GaIn2Sb3 (space group No. 119) | PET-OMAD-S (machine-learned potential) | atomic volume 32.5 Å³ per atom
ordered Sc0.75In0.25N (space group No. 47), under biaxial strain of -1.2% in the (010) plane | r²SCAN | atomic volume 11.6 Å³ per atom